Calculated properties

- α-aluminum(III) oxide, Ge-Hf pair (Ge_Al–Hf_Al), charge -1, spin 1/2, about C3 symmetry, nucleus: O with 4 Al at 1.86 to 1.98 Å, 3.02 Å from the atom with the most spin, mean of 3 alike: r2SCAN on HSE06 geometries (remark: in a test radical the isotropic part was over 25% off the all-electron value) isotropic ¹⁷O hyperfine coupling a -22.2 MHz, axial ¹⁷O hyperfine coupling b (A∥ = a + 2b) -2.84 MHz
- prereactive complex in the gas-phase abstraction reaction of O atoms with Ta(CH3O)5 forming Ta(CH3O)4(HCHO) and OH, spin multiplicity 3: ωB97M-V//ωB97X-D3(BJ) (remark: not checked against measurements) enthalpy at 298 K relative to the separated reactants -61.5 kJ/mol